Simulation summary

We ran DFT (r2SCAN) on MgLi₇B₇ (#187) and found that its phonon-limited electrical resistivity at 300 K in the lowest-resistivity direction is 4.32 uOhm cm, its ratio of the resistivity along the least conductive direction to that along the most conductive is 11.40, its electrical resistivity due to phonon scattering at 77 K, calculated with Ziman's formula and the r2SCAN functional is 1.13 uOhm cm, its r2SCAN phonon-limited TCR at 300 K is 0.423 % per K, its r2SCAN Drude scattering time τ at 300 K is 17.0 fs and its unscreened plasma frequency ωp from the r²SCAN functional is 5.11 eV.

We ran DFT-PBEsol on Zr₂SiAs₃ (#115) and found that its phonon-limited electrical resistivity at 300 K in the lowest-resistivity direction is 19.30 uOhm cm, its ratio of the resistivity along the least conductive direction to that along the most conductive is 5.56, its phonon contribution to the electrical resistivity at 77 K (Ziman formula) is 3.44 uOhm cm, its phonon-limited temperature coefficient of resistivity α (300 K) is 0.38 % per K, its electron mean free time in the Drude model at 300 K is 13.5 fs and its PBEsol plasma energy is 3.70 eV.

When AlYSi (#63) is calculated with DFT-PBEsol, the phonon-limited electrical resistivity at 300 K in the lowest-resistivity direction is 12.37 uOhm cm, the ratio of the resistivity along the least conductive direction to that along the most conductive is 2.42, the phonon contribution to the electrical resistivity at 77 K (Ziman formula) is 1.81 uOhm cm, the phonon-limited temperature coefficient of resistivity α (300 K) is 0.39 % per K, the electron mean free time in the Drude model at 300 K is 16.6 fs and the PBEsol plasma energy is 4.19 eV.

When HfSi (Cmcm) is calculated with DFT (r2SCAN), the phonon-limited electrical resistivity at 300 K in the lowest-resistivity direction is 10.51 uOhm cm, the ratio of the resistivity along the least conductive direction to that along the most conductive is 1.27, the electrical resistivity due to phonon scattering at 77 K, calculated with Ziman's formula and the r2SCAN functional is 1.57 uOhm cm, the r2SCAN phonon-limited TCR at 300 K is 0.39 % per K, the r2SCAN Drude scattering time τ at 300 K is 26.8 fs and the unscreened plasma frequency ωp from the r²SCAN functional is 3.87 eV.

We ran DFT-PBEsol on BeThGe (#194) and found that its phonon-limited electrical resistivity at 300 K in the lowest-resistivity direction is 10.75 uOhm cm, its ratio of the resistivity along the least conductive direction to that along the most conductive is 1.34, its phonon contribution to the electrical resistivity at 77 K (Ziman formula) is 1.54 uOhm cm, its phonon-limited temperature coefficient of resistivity α (300 K) is 0.393 % per K, its electron mean free time in the Drude model at 300 K is 44.7 fs and its PBEsol plasma energy is 3.05 eV.

When CaC6 (R-3m) is calculated with DFT (r2SCAN), the phonon-limited electrical resistivity at 300 K in the lowest-resistivity direction is 13.41 uOhm cm, the ratio of the resistivity along the least conductive direction to that along the most conductive is 4.41, the electrical resistivity due to phonon scattering at 77 K, calculated with Ziman's formula and the r2SCAN functional is 2.35 uOhm cm, the r2SCAN phonon-limited TCR at 300 K is 0.44 % per K, the r2SCAN Drude scattering time τ at 300 K is 7.3 fs and the unscreened plasma frequency ωp from the r²SCAN functional is 6.09 eV.

We ran DFT-PBEsol on InPd₅P (#123) and found that its phonon-limited electrical resistivity at 300 K in the lowest-resistivity direction is 8.38 uOhm cm, its ratio of the resistivity along the least conductive direction to that along the most conductive is 1.68, its phonon contribution to the electrical resistivity at 77 K (Ziman formula) is 1.94 uOhm cm, its phonon-limited temperature coefficient of resistivity α (300 K) is 0.362 % per K, its electron mean free time in the Drude model at 300 K is 37.2 fs and its PBEsol plasma energy is 3.38 eV.

We ran DFT-PBEsol on KLi2Pd3 (P6/mmm) and found that its phonon-limited electrical resistivity at 300 K in the lowest-resistivity direction is 5.06 uOhm cm, its ratio of the resistivity along the least conductive direction to that along the most conductive is 4.18, its phonon contribution to the electrical resistivity at 77 K (Ziman formula) is 1.30 uOhm cm, its phonon-limited temperature coefficient of resistivity α (300 K) is 0.35 % per K, its electron mean free time in the Drude model at 300 K is 35.5 fs and its PBEsol plasma energy is 4.51 eV.

We ran DFT (r2SCAN) on WP (#187) and found that its phonon-limited electrical resistivity at 300 K in the lowest-resistivity direction is 7.54 uOhm cm, its ratio of the resistivity along the least conductive direction to that along the most conductive is 1.67, its electrical resistivity due to phonon scattering at 77 K, calculated with Ziman's formula and the r2SCAN functional is 1.30 uOhm cm, its r2SCAN phonon-limited TCR at 300 K is 0.393 % per K, its r2SCAN Drude scattering time τ at 300 K is 13.2 fs and its unscreened plasma frequency ωp from the r²SCAN functional is 6.00 eV.

We ran DFT-PBEsol on Heusler Ni₂LiGe (#225) and found that its phonon-limited electrical resistivity at 300 K in the lowest-resistivity direction is 8.72 uOhm cm, its ratio of the resistivity along the least conductive direction to that along the most conductive is 1.00, its phonon contribution to the electrical resistivity at 77 K (Ziman formula) is 1.44 uOhm cm, its phonon-limited temperature coefficient of resistivity α (300 K) is 0.36 % per K, its electron mean free time in the Drude model at 300 K is 13.2 fs and its PBEsol plasma energy is 6.51 eV.

We ran DFT-PBEsol on In₂MgNa (#129) and found that its phonon-limited electrical resistivity at 300 K in the lowest-resistivity direction is 8.45 uOhm cm, its ratio of the resistivity along the least conductive direction to that along the most conductive is 4.56, its phonon contribution to the electrical resistivity at 77 K (Ziman formula) is 2.42 uOhm cm, its phonon-limited temperature coefficient of resistivity α (300 K) is 0.34 % per K, its electron mean free time in the Drude model at 300 K is 10.4 fs and its PBEsol plasma energy is 6.42 eV.

When D022 Al₃Ta is calculated with DFT-PBEsol, the phonon-limited electrical resistivity at 300 K in the lowest-resistivity direction is 23.39 uOhm cm, the ratio of the resistivity along the least conductive direction to that along the most conductive is 1.01, the phonon contribution to the electrical resistivity at 77 K (Ziman formula) is 2.09 uOhm cm, the phonon-limited temperature coefficient of resistivity α (300 K) is 0.412 % per K, the electron mean free time in the Drude model at 300 K is 52.0 fs and the PBEsol plasma energy is 2.00 eV.

We ran DFT-PBEsol on D019 Fe3Sn (P63/mmc) and found that its phonon-limited electrical resistivity at 300 K in the lowest-resistivity direction is 13.20 uOhm cm, its average phonon-limited current spin polarization is 55 %, its magnitude of the mean spin polarization P of the phonon-limited conductivity is 55 % and its highest spin polarisation of the phonon-limited conductivity along any direction is 56 %.

When inverse perovskite SnLa₃N is calculated with DFT-PBEsol, the phonon-limited electrical resistivity at 300 K in the lowest-resistivity direction is 39.81 uOhm cm, the ratio of the resistivity along the least conductive direction to that along the most conductive is 1.00, the phonon contribution to the electrical resistivity at 77 K (Ziman formula) is 7.56 uOhm cm, the phonon-limited temperature coefficient of resistivity α (300 K) is 0.36 % per K, the electron mean free time in the Drude model at 300 K is 7.3 fs and the PBEsol plasma energy is 4.11 eV.

We ran DFT-PBEsol on Pt₂MgCa₂ (#71) and found that its phonon-limited electrical resistivity at 300 K in the lowest-resistivity direction is 7.94 uOhm cm, its ratio of the resistivity along the least conductive direction to that along the most conductive is 1.53 and its resistivity of a square wire of width 8 nm at 300 K is 18.5 uOhm cm.

When AuCu3-type In₃Y is calculated with DFT-PBEsol, the phonon-limited electrical resistivity at 300 K in the lowest-resistivity direction is 12.78 uOhm cm, the ratio of the resistivity along the least conductive direction to that along the most conductive is 1.00, the phonon contribution to the electrical resistivity at 77 K (Ziman formula) is 2.49 uOhm cm, the phonon-limited temperature coefficient of resistivity α (300 K) is 0.35 % per K, the electron mean free time in the Drude model at 300 K is 9.2 fs and the PBEsol plasma energy is 6.44 eV.